Sc2AlN3 [Immm, #71], Ti-for-Sc substitution (Ti_Sc), 1 out of 10 | r2SCAN meta-GGA (remark: doubtful: it includes the strain energy of another functional's geometry) | substitution energy: 0.50 eV
cesium strontium bromide (CsSrBr3) [Pnma, #62], (100)-oriented surface, 8.4 Å slab | HSE06@PBE | ionization potential: 7.41 eV